Computed values

silicon dangling bond backed by one germanium, one oxygen and one silicon atom near the interface of HfO$_2$/SiO$_2$ on Si$_{0.75}$Ge$_{0.25}$(001) strained to the silicon lattice (0.6 Å into the Si0.75Ge0.25 from interface 1, the upper (001) face of Si0.75Ge0.25 against SiO2, total charge 0, reaction: Si-H + H2S → Si-SH + H2) was studied in HISS + transition-state theory with a kT/h prefactor (remark: one path at one site in one model; the molecule starts bonded to another atom; an end point may not be fully relaxed; the reactants have a lower arrangement; not checked against measurements), where its log10(k$_f$/s⁻¹) with zero-point energy correction at 125 °C equals -33.2 and its log10(k$_f$/s⁻¹) with zero-point energy correction at 400 °C equals -14.1.

Within r2SCAN, Al on La's site next to Si on La's site in hexagonal La2O3 (space group P-3m1) (charge -1) is found to have a Bader atomic charge at a single La site (distance to defect centre: 5.4 Å) of 2.08 e and a Bader atomic charge at a single La site (distance to defect centre: 5.7 Å) of 2.09 e.

Within HSE06, the nitrogen–calcium complex (NO–CaY) in cubic yttrium oxide (space group Ia$\bar{3}$, cubic) (charge +1, spin 1/2, on the Y site with 6 O at a mean 2.28 Å, about C1 symmetry, nucleus: Y with 6 O at 2.18 to 2.52 Å, 3.36 Å from the atom with the most spin) (remark: the isotropic part lacks core polarization) is found to have an isotropic hyperfine constant a of yttrium-89 of -5.49 MHz and an axial component b of the ⁸⁹Y hyperfine tensor (where A∥ = a + 2b) of -0.88 MHz.

The magnesium–lanthanum complex (MgHf–LaHf) in ferroelectric orthorhombic hafnium oxide (minimum-energy configuration at every charge state) was studied in r2SCAN (remark: the supercell may bias an open shell's anisotropy; not checked against measurements), where its P$_{min}$ (q = 0), lowest principal value of the elastic dipole tensor P$_{ij}$ (P > 0 for expansion) equals 4.0 eV, its intermediate eigenvalue of the elastic dipole tensor in charge state 0 (positive for lattice expansion) equals 22.4 eV and its largest principal value of the elastic dipole tensor in charge state 0 (positive for lattice expansion) equals 29.0 eV.

An I atom (in I2Si; bonded to Si; one of 2 alike) of the adsorbed product of the step O-H* + O-SiI3* → (O)2SiI2* + HI (earlier: SiI4 binds at O-H and loses I as HI) on amorphous SiO$_2$ with 4.1 OH groups/nm² (coverage = 0.69/nm2) was studied in HSE06 ΔSCF on r2SCAN+rVV10 geometries (remark: its lab check passed, but had no case like this; one small patch, and a learned potential made the glass; the surface is metastable, as it has a lower form; the product may have lower forms), where its binding energy E$_b$ of the iodine 3d5/2 level with respect to the vacuum level of the surface without adsorbates (calibrated to one measured line) equals 626.27 eV.

Within HSE06 on r2SCAN geometries, an O atom (bonded to 2 In and 1 Zn; to 3 In and 1 Zn without the defect; 1.89 Å from the defect) at an O vacancy (charge +2; the missing O was bonded to 2 In and 1 Zn; nearest metals In at 2.1 Å, Zn at 2.4 Å, In at 3.0 Å, Zn at 3.0 Å and In at 3.2 Å) in amorphous InZnO_x (In/Zn = 2/1) (remark: such values missed their lab check; a learned potential made the glass; includes a lasting rearrangement of the glass) is found to have an electric quadrupole coupling constant C_Q of the O-17 nucleus of 3.70 MHz.

Within non-spin-polarized r2SCAN+rVV10//rev-vdW-DF2, the reaction Mo(N(CH3)2)(NH2)* → Mo(N(CH3)2)* + NH2* on β-Mo2N(001) (remark: the same calculation in rev-vdW-DF2 missed its lab check; these minima needn't be the lowest) is found to have a forward activation energy from the local minimum immediately preceding the transition state of 1.071 eV and a reverse activation energy relative to the adjacent product-side local minimum of 0.172 eV.

An O atom (bonded to 2 In and 1 Zn; 3.86 Å from the defect) at an O vacancy (charge +2; the missing O was bonded to 3 In; nearest metals In at 1.9 Å, In at 2.0 Å, In at 2.2 Å, In at 3.7 Å and In at 3.9 Å) in amorphous In-Zn oxide (In:Zn = 5:1) was studied in LAK on r2SCAN geometries (remark: such values missed their lab check; a learned potential made the glass), where its electric quadrupole coupling constant C_Q of the O-17 nucleus equals 4.16 MHz.

A molybdenum interstitial (Mo$_\text{i}$) in Al$_7$BN$_8$ (space group Cm, monoclinic) (alloy with an ordered atomic arrangement) was studied in r2SCAN with HSE06 band edges (remark: a lower state may be missing; less sure for a partly filled d or f shell; an unsure finite-size correction; the host's gap may be too narrow), where its (5+/3+) level relative to the valence band maximum equals 1.10 eV, its (5+/3+) level's depth below the conduction band minimum equals 3.98 eV, its (3+/2+) level relative to the valence band maximum equals 1.28 eV and its (3+/2+) level's depth below the conduction band minimum equals 3.80 eV.

Within HSE06, the carbon–carbon complex (CO–CAl) in sapphire (alumina) (charge 0, spin 1/2, about C1 symmetry, nucleus: Al with 5 O at 1.84 to 2.00 Å and 1 C at 2.06 Å, 2.06 Å from the atom with the most spin) (remark: the isotropic part lacks core polarization) is found to have a smallest-magnitude principal value of the ²⁷Al hyperfine tensor of 49.1 MHz, an intermediate-magnitude principal component of A(²⁷Al) of 49.3 MHz and a principal ²⁷Al hyperfine coupling of largest magnitude of 75.6 MHz.

The reaction Ge-Se + HF → Ge-F + H-Se of one molecule with one Ge-Se bond in GeSe$_2$ with an amorphous structure (representative scissile bond of 2.41 Å, attacked Ge center 4-fold coordinated by Se, departing Se 2-fold by Ge with a bond angle of 103°) was studied in r2SCAN+rVV10 (remark: barely checked against measurements; a learned potential made the glass; probably about 0.2 eV too low, to judge by coupled cluster on molecules; a higher saddle may lie on the way), where its ΔE‡ relative to the molecule's lowest minimum beside the bond equals 1.25 eV.

Within rev-vdW-DF2, atomic Si adsorbed on Ni-terminated δ-Ni2Si(100) (axes b < a < c) precovered with 13.4 Si per nm² (simulation cell of 1.05 nm² in the surface plane) is found to have a shortest Si-Si bond length at the adsorbate/surface interface of 2.40 Å and a smallest bond length between Si of the adsorbate and Ni of the surface of 2.42 Å.